Calculated properties

r²SCAN gives Y2NiPt4Ga3 (P-4m2) a resistivity × MFP, worst axis of 24.2 ×10⁻¹⁶ Ω m². r²SCAN gives Sr12Au6N (R-3) a resistivity × MFP, worst axis of 53.0 ×10⁻¹⁶ Ω m². r²SCAN predicts that Ni4Zn5 (I4/mmm) has a resistivity × MFP, worst axis of 12.4 ×10⁻¹⁶ Ω m². r2SCAN+rVV10 gives MgZrBi2 (P4/mmm) a resistivity × MFP, worst axis of 15.5 ×10⁻¹⁶ Ω m².